Computed values

compound  symmetry  case  functional  result
Ti4CrC5  R-3m  (10-11) surface, ending in half a plane of Ti over half a plane of C, Ti, C, half a plane of Ti and C  DFT (r2SCAN)  moment within spheres of topmost atoms (Cr) 1.04 μB
Mo6Co7  R-3m  (10-11) surface, ending in Mo over Co  DFT (r2SCAN)  moment within spheres of topmost atoms (Co) 1.98 μB
Sr2CaReO6  P21/c  (10-1) surface, ending in O over O and O  DFT (r2SCAN)  moment within spheres of topmost atoms (Re) 0.33 μB
MnMoNb6(100) surface  #139  outermost layer MnMoNb6, subsurface MnMoNb6  DFT (r2SCAN)  moment within spheres of topmost atoms (Mn) 3.63 μB